Pd6SbSc (P4/mmm, No. 123) (+2.4% equibiaxial strain in (100), other strain components zero) was studied in SevenNet-l3i5 (machine-learned potential), where its energy relative to the unstrained structure equals 19.09 meV atom⁻¹ and its mean biaxial stress (tension positive) equals 7.234 GPa.